Calculations on Cu on Zn's site next to F on O's site in wurtzite ZnO (P63mc) (charge +1, spin 1/2, about Cs symmetry, nucleus: Zn with 4 O at 1.96 to 1.97 Å, 3.32 Å from the atom with the most spin, mean of 2 alike) with r2SCAN on HSE06 geometries yield an eQV_zz/h (⁶⁷Zn) of 3.34 MHz and a spin density integrated over the atom's Voronoi cell of 0.001 electrons.
With rev-vdW-DF2, we obtain for cyclo-C(O)CCHCHCHCHCHCH adsorbed on Cu(111) (remark: this method missed its lab check) a formation energy (gas-phase references: H2O, CH4, H2) of 10.74 eV.
With r²SCAN, we obtain for monoclinic (P21/c) Hf0.5Zr0.5O2 with Sr on 6.25% of the cation sites and compensating vacancies on 3.12% of the O sites (clamped to the polar phase's (001) plane at -2% biaxial strain, in its own lowest orientation, one quasi-random Hf15Zr15Sr2O62 cell) (remark: not checked against measurements) a minimum pseudocubic lattice parameter of 4.957 Å, a middle pseudocubic lattice parameter of 5.184 Å and a longest edge of the pseudocubic cell of 5.396 Å.
Calculations on *CH3CHCHC → *CH2CHCHC + *H on RuAl(100) (Al-terminated) with r2SCAN+rVV10//rev-vdW-DF2 (remark: not checked against measurements) yield a ΔrE for separately adsorbed species of 0.56 eV.
Calculations on the gas-phase reaction GaMe2(SiH3) → GaMe(SiH3) + Me with a collision-limit estimate on CCSD(T)//PBE0-D3(BJ) (remark: not checked against measurements) yield a log10 k∞ (s⁻¹), upper bound, 200 °C of -16.3, a log10 k∞ (s⁻¹), upper bound, 300 °C of -10.4 and a log10 k∞ (s⁻¹), upper bound, 400 °C of -6.2.
Calculations on yttrium replacing hafnium paired with a vacancy of oxygen at the 180-degree domain wall on (010) in polar orthorhombic (Pca21) Hf0.5Zr0.5O2 (charge state +1, 3-fold O site, defect positions (0, 0, 0) and (-0.25, -0.25, 0.25) in the cell of the nonpolar parent phase, alternating cation layers along c, tetragonal pattern and polar-layer registry preserved, 1 defect/53 Å² of wall) with r2SCAN+rVV10 (remark: not checked against measurements; the wall slides freely from some places; uncorrected for its images' field, which can attract the wall) yield a defect binding energy at the domain wall, where positive values favour binding of 1.211 eV.
With r2SCAN+rVV10//rev-vdW-DF2, we obtain for the reaction RuH2* + H* → RuH* + H2* on Ru/Si-terminated CsCl-type RuSi(110) (remark: the same calculation in rev-vdW-DF2 missed its lab check; the path may rise further; only an estimate, as no saddle converged) a ΔE‡ from the separately adsorbed reactants of 0.65 eV.
Calculations on an O vacancy in amorphous In-Zn oxide (In:Zn = 2:1) (168-atom sample no. 8, Fermi level at the conduction band minimum, against ½O2) with DD-PBE0 (remark: a learned potential made the glass; not checked against measurements; the highest saddle's energy is only estimated; corrected for the glass's own relaxation) yield a formation plus migration energy for long-range diffusion, from the lowest-energy site, charge state +2 of 3.15 eV.
Calculations on a substitutional As impurity at the Sb site in cubic aluminium antimonide (F-43m) (neutral point defects, number density 1·10²⁰ cm⁻³) with HSE06 (partly with r2SCAN force constants) + T-matrix and Boltzmann transport (remark: the same calculation in r2SCAN missed its lab check) yield a κ_lat at 300 K with the defects modeled as pure mass disorder of 46.3 W m⁻¹ K⁻¹ and a phonon thermal conductivity at 300 K with defect-induced force-constant changes but no mass difference of 56.8 W m⁻¹ K⁻¹.
Calculations on Al(Me-amd)(CH3) adsorbed on Al-terminated θ-CuAl2(001) precovered with 8.2 N per nm² (1.46 nm² cell, Me-amd: N,N'-dimethylacetamidinate) with r2SCAN+rVV10//rev-vdW-DF2 (remark: the same calculation in rev-vdW-DF2 missed its lab check on clean surfaces; the surface itself rearranges; the search may have missed a lower arrangement of the layer; may include a further rebuilding of the surface) yield a formation energy referenced to solid Al and gas-phase CH4, NH3 and H2 of 1.82 eV.
With transition-state theory on ωB97M(2)//PBE0-D3(BJ), we obtain for the gas-phase reaction Ti(OMe)3(OiPr) → Ti(OH)(OMe)3 + propene (remark: not checked against measurements) a log10 of the high-pressure-limit unimolecular rate constant k∞ in s⁻¹ at 200 °C of -13.8, a log10 of the high-pressure-limit unimolecular rate constant k∞ in s⁻¹ at 300 °C of -9.0 and a log10 of the high-pressure-limit unimolecular rate constant k∞ in s⁻¹ at 400 °C of -5.6.
With r2SCAN-D4//PBE0-D3(BJ), we obtain for the gas-phase reaction PbF4 → PbF3 + F a bond-breaking enthalpy at 298 K of 291.2 kJ/mol.
With r²SCAN, we obtain for interstitial N in β-trisilicon tetranitride (N↑ − N↓ equivalent to 0 μB at q = +1 and 1 μB at q = 0) (remark: this method missed its lab check) a charge-state transition level (+/0) referenced to the VBM of 0.58 eV and a charge-state transition level (+/0) under the CBM of 4.41 eV.
With PBE0-D3(BJ)//ωB97X-D3(BJ), we obtain for the gas-phase ion-pair formation e⁻ + BH2Ph → BH2⁺ + Ph⁻ + e⁻ (remark: not checked against measurements) a 0 K thermochemical threshold energy of 12.54 eV.
Calculations on an O atom (bonded to 4 In; 3.77 Å from the defect) at interstitial H (charge -1; as H on metal; nearest metals In at 1.9 Å, In at 2.0 Å, In at 2.2 Å, Zn at 2.9 Å and Ga at 3.2 Å) in amorphous multicomponent oxide with In, Ga and Zn cations in a mole ratio of 2:2:1 with HSE06 on r2SCAN geometries (remark: such values missed their lab check; a learned potential made the glass; usually not the lowest form at this charge) yield a C_Q (e²qQ/h) of ¹⁷O of -2.19 MHz.
Calculations on tetragonal ZrTiAs (I4/mmm) (r2SCAN-relaxed structure) with r2SCAN + SOC + Boltzmann transport with a constant relaxation time (remark: the same calculation in r2SCAN missed its lab check on Hall coefficients for a constant mean free path; so anisotropic that a polycrystal's value can lie far from the mean) yield an ordinary low-field Hall coefficient RH for B ∥ a at 295 K (negative for electrons) of 17.4 ×10⁻¹⁰ m³/C, an ordinary Hall resistivity per unit field ρH/B at 295 K for weak B along c (negative for electron-like conduction) of 1.33 ×10⁻¹⁰ m³/C and an ordinary RH at 295 K (low-field limit, directional average, negative if electron-like) of 12.1 ×10⁻¹⁰ m³/C.